Computed values

crystal & symmetry & functional & remark & formation energy [eV/atom] \\
\hline
Co2AgNi2Al5 & Amm2 & r2SCAN & doubtful: it includes the strain energy of another functional's geometry & -0.44 \\